Ca<sub>2</sub>CuGe<sub>2</sub>As in P3m1 / r²SCAN / shear modulus G: 35 GPa / Young's modulus of elasticity: 89 GPa